- Ru2NbAl [Fm-3m], (110) surface: r²SCAN (remark: on (110), next to Nb and Ru) r2SCAN CH₄* dissociation barrier 0.71 eV, r2SCAN activation energy for CH₄ dissociation from the gas phase 0.492 eV, adsorption energy ΔE_ads of CH₄ dissociated into neighboring fragments, calculated with r2SCAN -0.30 eV, r2SCAN transition-state energy for CH₄ dissociation 0.49 eV
- chalcopyrite MgGeAs₂, antimony dopant on a germanium site (Sb_Ge): the study of a defect (r²SCAN, against HSE06's band edges) defect formation energy for a midgap Fermi level, minimized over the allowed atomic chemical potentials 0.76 eV
- Ca₈La₈Fe₈Sn₇RuO₄₈ [P1]: HSEsol (remark: the magnetic order is undecided) maximum local magnetic moment 4.02 μB, μ0M 0.02 T, ferromagnetic stabilization energy relative to the lowest competing magnetic order -16 meV per magnetic atom
- TlAl₃₁N₃₂ [P4̄3m]: r²SCAN atomic volume 11 Å³/atom